Computed values

Ba4Fe3O10 (I4/mmm) / r2SCAN+U / average Bader charge of Ba 1.57 e / average Bader charge of Fe 1.93 e / average Bader charge of O -1.20 e